Calculated properties

| Compound | Space group | System | Functional | Remark | Specific surface energy [J/m^2] |
|---|---|---|---|---|---|
| ZrFeSb | P63mc | (11-20) surface, 6.5 Å film | HSE06 | doubtful: it includes the strain energy of another functional's geometry | 1.19 |
| Au4Si(110) slab | I-42m | film 4.0 angstroms in thickness | PET-MAD-S 1.6 (machine-learned potential) | - | 0.89 |
| SbTeY2(11-20) slab | R-3m | film 6.5 angstroms in thickness | PBEsol | - | 1.03 |
| AgFeZr4(101) slab | P4/mcc | film 8.4 angstroms in thickness | AM05 | doubtful: it includes the strain energy of another functional's geometry | 1.85 |
| INZn2(001) slab | Pnma | film 11.8 angstroms in thickness | LDA | doubtful: it includes the strain energy of another functional's geometry | 0.82 |
| Al5Cu(110) slab | Pmmm | film 11.2 angstroms in thickness | EAM (force field) | - | 0.94 |
| Ir3Se2Te4(110) slab | C2/m | film 11.6 angstroms in thickness | PBEsol | - | 1.26 |
| GaInPSb(11-20) slab | P3m1 | film 4.2 angstroms in thickness | PET-MAD-S 1.6 (machine-learned potential) | - | 0.30 |
| CaZn2Sb2 | Amm2 | (110) surface, 12.2 Å film | HSE06 | doubtful: it includes the strain energy of another functional's geometry | 0.70 |
| Co2Ga2Sn(0001) slab | P-3m1 | film 14.6 angstroms in thickness | PBEsol | - | 1.62 |
| AsSTh(100) slab | P4/nmm | film 4.0 angstroms in thickness | HSE06 | doubtful: it includes the strain energy of another functional's geometry | 0.86 |
| Ga2LaZn5(100) slab | Immm | film 10.1 angstroms in thickness | r2SCAN+D3(BJ)-ATM | - | 1.26 |